First-principles data

With EAM (force field), we obtain for tetragonal PtAl4 in I4/mmm a single-crystal elastic constant C44 of 44.55 GPa, a Poisson's ratio (Hill) of 0.330, a longitudinal wave velocity of the polycrystalline aggregate of 4.955 km s⁻¹, a transverse acoustic velocity vT in polycrystalline form of 2.496 km s⁻¹ and a Debye temperature from elastic wave velocities of 332.2 K.

With PET-OMat-S (machine-learned potential), we obtain for rhombohedral CuNiSn4 in R-3m a single-crystal elastic constant C44 of 28.12 GPa, a Poisson's ratio (Hill) of 0.366, a longitudinal wave velocity of the polycrystalline aggregate of 3.595 km s⁻¹, a transverse acoustic velocity vT in polycrystalline form of 1.652 km s⁻¹ and a Debye temperature from elastic wave velocities of 198.3 K.